First-principles data

Within harmonic transition-state theory on optB88-vdW//rev-vdW-DF2, the abstraction of one CH3CH(CH2)CH3 ligand from Al(CH3CH(CH2)CH3)3Cl* by Ir(CO)3* to yield Al(CH3CH(CH2)CH3)2Cl* and Ir(CH3CH(CH2)CH3)(CO)3* on Al/Ir-terminated IrAl(110) (remark: the same calculation in rev-vdW-DF2 missed its lab check on barriers; an adsorbate has partly split; the barrier may be far too high, as the path may not begin at the reactant's lowest pose; the path may not begin at the reactant's pose) is found to have a log10 of the backward rate constant in s⁻¹ (300 °C, per site at unit coverages) of -8.7.

The complex formed by interstitial F and a substitutional B impurity in diamond-cubic germanium (in its lowest form at each charge) was studied in HSE, where its relaxation volume (charge 0) equals -2.5 Å³, its slope of the formation energy with tensile biaxial strain in the (001) plane (charge 0) equals 15 meV/%, its slope of the formation energy with tensile strain under uniaxial stress along [110] (charge 0, minimum over orientations) equals -38 meV/% and its slope of the formation energy with tensile strain under uniaxial stress along [110] (charge 0, maximum over orientations) equals 52 meV/%.

Within r2SCAN-D4//ωB97X-D3(BJ), the gas-phase ion-pair formation e⁻ + Ni(CO)(PH3) → Ni(CO)⁻ + PH3⁺ + e⁻ (remark: not checked against measurements) is found to have a thermochemical threshold energy at 0 K of 10.54 eV.

the dissociation of CH2* into CH* and H* on Si-terminated hexagonal MoSi2(10-11) was studied in harmonic transition-state theory on optB88-vdW//rev-vdW-DF2 (remark: the same calculation in rev-vdW-DF2 missed its lab check on barriers), where its log10 of the forward rate constant in s⁻¹ (200 °C) equals 5.3, its log10 of the forward rate constant in s⁻¹ (300 °C) equals 6.7, its log10 of the forward rate constant in s⁻¹ (400 °C) equals 7.6 and its log10 of the backward rate constant in s⁻¹ (300 °C, per site at unit coverages) equals 7.4.

Within r2SCAN + a Boltzmann size-effect model, aluminum diboride (P6/mmm, no. 191) ((0001) top surface, current in that plane and perpendicular to [11-20], single crystal with fully diffuse surfaces) (remark: not checked against measurements; its bulk resistivity comes from a calculation that missed its lab check) is found to have a thin-film resistivity at 295 K (5 nm thick) of 17.2 μΩ cm, a thin-film resistivity at 295 K (10 nm thick) of 11.1 μΩ cm and a thin-film resistivity at 295 K (20 nm thick) of 7.70 μΩ cm.

the gas-phase reaction Ru(Me-amd)2(CO)2 → Ru(Me-amd)(CO)2 + Me-amd (Me-amd: N,N'-dimethylacetamidinato) was studied in ωB97M(2)//PBE0-D3(BJ) (remark: not checked against measurements), where its bond dissociation enthalpy at 298 K equals 330.3 kJ/mol.

Within r2SCAN+rVV10, a free-standing (110) film of 8 cation layers cut from polar orthorhombic (Pca21) HfO2 (polar axis c, in-plane lattice relaxed, with areas as cut, bare) (remark: not checked against measurements) is found to have an effective coordination number in cation layer 1 (counted from the surface, mean of both faces) of 5.3, an effective coordination number in cation layer 2 (counted from the surface, mean of both faces) of 6.6, an effective coordination number in cation layer 3 (counted from the surface, mean of both faces) of 6.8 and an effective coordination number in cation layer 4 (counted from the surface, mean of both faces) of 6.8.

Within LAK on r2SCAN geometries, an O atom (bonded to 1 In and 2 Ga; 2.99 Å from the defect) at an O vacancy holding one H (charge -1; as H on metal; the missing O was bonded to 1 In, 1 Ga and 1 Zn; nearest metals In at 2.0 Å, Zn at 2.0 Å, Ga at 2.0 Å, Ga at 3.0 Å and Zn at 3.7 Å) in a-InGaZnO4 (low density, 4.75 g/cc) (remark: such values missed their lab check; a learned potential made the glass; it may ionize in a larger cell; metals trap two of the electrons, and in HSE06 such forms are almost never as stable as charge +1) is found to have a quadrupole coupling C_Q of ¹⁷O of 4.60 MHz.

[Co(CH2N5)(OH)(H2O)3] in water (trigonal bipyramidal, quartet, ligand bound by 1 ring N; ligand, in any protonation state: 5-aminotetrazolate) was studied in B3LYP-D4/C-PCM with no outer waters, where its O-H bond length of the most positive H equals 0.971 Å, its zero-point energy equals 367.8 kJ/mol and its coordination number of Co equals 5.

Within r²SCAN, an added hydrogen atom in amorphous Ta50N32O18 (in one cell, at the highest saddle of the easiest endless path, with nearby atoms Ta 1.86, Ta 1.93, Ta 1.96 Å away) (remark: a learned potential made the glass) is found to have a Bader charge of H of -0.58 e, a rough partial volume of H of 2.4 Å³ and a largest displacement of a host atom (one of Ta) of 0.09 Å.

Within DD-PBE0 on HSE06 geometries, a missing O atom in cubic yttrium oxide (charge +1, spin 1/2, about C1 symmetry, nucleus: Y with 5 O at 2.21 to 2.31 Å, with the most spin) is found to have a net spin on the atom (in its Voronoi cell) of 0.219 electrons.

The etch step (*Si)(*SiH)2SiBr + HF(g) → (*Si)(*SiH)SiBrF + *SiH2 (HF breaking the Si-Si chain bond) on (110)-oriented silicon in which every top surface atom carries one H atom (1.25 nm² cell) was studied in RPBE//r2SCAN+rVV10 (remark: not checked against measurements), where its adsorption energy before reaction (negative if bound) equals -0.09 eV, its reaction energy (from the separated reactants to the product) equals 0.86 eV and its reaction energy (from the separated reactants to the product, at the best site found) equals 0.85 eV.

gaseous LaOBr (name: bromooxolanthanum) was studied in PBE0-D3(BJ)//ωB97X-D3(BJ) (remark: not checked against measurements), where its vertical ionization energy equals 8.85 eV, its adiabatic ionization energy equals 8.85 eV, its vertical electron affinity equals 1.04 eV, its adiabatic electron affinity equals 1.06 eV and its anion vertical detachment energy equals 1.15 eV.

Within LAK + Landauer transport, the fcc Rh(111) / Si-terminated fluorite NiSi2(111) junction (listed from the bottom up, matched at 13:7 surface cells, strained by up to 2%, each crystal's close-packed rows turned from the last one's by 5°) (remark: the same calculation in r2SCAN missed its lab check on sharp joins of pure metals; an idealized interface) is found to have a specific resistance of 2.84 fΩ m², a mean electron reflection probability (incident from the lower Rh) of 88.4 %, a mean electron reflection probability (incident from the upper NiSi2) of 57.4 % and a Landauer conductance per area of 0.2563 ×10¹⁵ S/m².

the aqueous reaction Si(NH2)(OH)2-NH2 + OH⁻ (Si–N scission, SiN_x cluster model) (3 further explicit waters, etchant at 1 mol/L, associative path) was studied in ωB97M-V/C-PCM//B3LYP-D4 (remark: this method missed its lab check; in ωB97M-V/SMD it lies below a neighboring minimum, so is no barrier from that side), where its Gibbs energy of the fifth transition state relative to the separated reactants (H transfer, 25 °C) equals 29.3 kJ/mol and its Gibbs energy of the sixth transition state relative to the separated reactants (Si-N breaks, 25 °C) equals 25.9 kJ/mol.

the Sr4Ti3O10 member of the Ruddlesden-Popper homologous series ((001) film at +2% biaxial strain, space group Aea2, the ideal Ruddlesden-Popper cell's axes a ≤ b, single domain at 0 K and fixed strain) was studied in r2SCAN+rVV10 with PBEsol's Born charges and ε∞ (remark: this method missed its lab check; the cell is polar, so this may be a frozen ferroelectric's response), where its permittivity between fields of ±1 MV/cm (normal to the film) equals 29.2, its polarization induced by 1 MV/cm (normal to the film) equals 2.50 μC/cm² and its energy density stored at 1 MV/cm (normal to the film) equals 1.25 J/cm³.

dissociative electron ionisation of an isolated Rh(PF3)4 molecule into Rh(PF3)3⁺, neutral PF3 and 2 outgoing electrons was studied in PBE0-D3(BJ)//ωB97X-D3(BJ) (remark: not checked against measurements), where its thermochemical threshold energy at 0 K equals 8.72 eV.

Within rev-vdW-DF2, H* + MoH2* → H2* + MoH* on Si-terminated Mo3Si(110) (remark: this method puts whole depositions too far uphill) is found to have a reaction energy (each species adsorbed separately) of -0.04 eV.

Within ωB97M-V without VV10//ωB97X-D3(BJ), gaseous XeF (name: xenon monofluoride) is found to have a dipole moment of 2.37 D.

MoH2Cp2 adsorbed on Mo(321) was studied in optB88-vdW//rev-vdW-DF2 (remark: the same calculation in rev-vdW-DF2 missed its lab check on binding energies), where its harmonic free energy of adsorption at 10 Pa (200 °C) equals -3.14 eV, its harmonic free energy of adsorption at 10 Pa (300 °C) equals -2.87 eV and its harmonic free energy of adsorption at 10 Pa (400 °C) equals -2.60 eV.

Si nitride Si-N bond cleavage by F⁻ (SiH(OH)2-NHSiH3 cluster, water as solvent) (3 further explicit waters, etchant at 1 mol/L, associative path) was studied in DLPNO-CCSD(T)/CBS//B3LYP-D4 plus ωB97M-V/SMD solvation (remark: this method missed its lab check; the change with temperature is unreliable; ωB97M-V's Si-N barriers are far below those from measured etch rates), where its log10 of the Eyring rate per bond in s⁻¹ (80 °C, 1 mol/L of etchant) equals 0.9.

the aqueous cleavage of the Si-As bond of Si(OH)3-AsH2 (a cluster model of arsenic-doped silicon) by HF (3 further explicit waters, etchant at 1 mol/L, an alternative to the lowest path found, associative path) was studied in PBE0-D3(BJ)/SMD//B3LYP-D4 (remark: this method missed its lab check), where its Gibbs energy barrier at 25 °C (largest rise from the reactants or any minimum reached first) equals 58.6 kJ/mol.

F⁻ production by DEA to gas-phase GeF2Cl2 with GeFCl2 as the neutral fragment was studied in CCSD(T)//ωB97X-D3(BJ) (remark: not checked against measurements), where its thermochemical threshold energy at 0 K equals 1.96 eV.

Interstitial Na in Al7BN8 (Cm) (an ordered alloy) was studied in r²SCAN (remark: this charge state isn't settled), where its distance from the Na atom to its nearest neighbour, N (charge -1) equals 2.04 Å.

the gas-phase dissociative ionization e⁻ + TiCl(NH2)3 → TiCl(NH2)2 + NH2⁺ + 2 e⁻ was studied in r2SCAN-D4//ωB97X-D3(BJ) (remark: not checked against measurements), where its thermochemical threshold energy at 0 K equals 14.70 eV.

A Zn-for-Al substitution in CuAu-ordered GaAlAs2 (P-4m2, no. 115) (an ordered alloy, in the growth that favours it most, with chemical potentials relative to the elements of -0.22 eV for Zn and -1.03 eV for Al) was studied in r2SCAN with HSE06 band edges (remark: not checked against measurements), where its formation energy with Fermi level at valence band top (charge -1) equals 0.82 eV and its formation energy with Fermi level in mid gap equals -0.10 eV.

gaseous MoO(NMe2)2 (name: bis(dimethylamido)oxomolybdenum) was studied in ωB97M-V//ωB97X-D3(BJ) (remark: not checked against measurements), where its vertical ionization energy equals 6.39 eV, its adiabatic ionization energy equals 6.35 eV, its adiabatic electron affinity equals 0.73 eV and its anion vertical detachment energy equals 0.99 eV.

Within HSE, monoclinic (P21/c) HfO2 with Be on 9.38% of the cation sites and compensating vacancies on 4.69% of the O sites (stress-free, one quasi-random Hf29Be3O61 cell) is found to have a mean static permittivity (at fixed strain) of 15.6, a lowest principal static permittivity (at fixed strain) of 13.9, a middle principal static permittivity (at fixed strain) of 16.1 and a highest principal static permittivity (at fixed strain) of 16.9.

Within GGA-PBEsol, a single Ru adatom on one layer of pseudomorphic Pt on W(110) (remark: not checked against measurements; the added element's arrangement is assumed) is found to have a hopping diffusion barrier in the easiest direction of 0.644 eV.

the gas-phase dissociative electron attachment e⁻ + InMe2(NC4H8) → InMe(NC4H8)⁻ + CH3 (ligand: pyrrolidino) was studied in ωB97M-V//ωB97X-D3(BJ) (remark: not checked against measurements), where its thermochemical threshold energy at 0 K equals 1.13 eV.

A Co-for-Hf substitution in HZO (Pc, no. 7) (an ordered alloy, in its lowest form at each charge) was studied in DD-r2SCAN (remark: the supercell may bias an open shell's anisotropy; not checked against measurements), where its lowest principal value of the elastic dipole (positive if it expands the crystal) (charge -2, Fermi level at the valence band top) equals -0.8 eV, its middle principal value of the elastic dipole (positive if it expands the crystal) (charge -2, Fermi level at the valence band top) equals 5.7 eV and its highest principal value of the elastic dipole (positive if it expands the crystal) (charge -2, Fermi level at the valence band top) equals 6.9 eV.

Within HSE06 ΔSCF on r2SCAN+rVV10 geometries, a surface Al atom (bonded to 3 N, and to Cl of the adsorbate; 0.1 Å below the adsorbate-free surface's top heavy atom) beside intact adsorbed SiMe3Cl on pristine AlN(10-10) (coverage 1.08 per nm²) (remark: its lab check passed, but had no case like this; its calibration, in a metal, may not carry over; at best metastable, as a reacted form is lower) is found to have a core-level Al 2p3/2 binding energy (from the vacuum level of the adsorbate-free surface, calibrated to one measured line) of 78.15 eV.